Computed values

aqueous complexation reaction [Ga(H2O)6]³⁺ + C9H6NO⁻ = [Ga(C9H6NO)(H2O)4]²⁺ + 2 H2O, ligand, in any protonation state: 8-hydroxyquinolinate by PBE0-D3(BJ)/SMD//B3LYP-D4 with no outer waters (remark: the same calculation in ωB97M-V/SMD missed its lab check; the method's mean absolute error on like measurements is 10.0 log units) => log10 K_assoc at T = 25 °C 27.9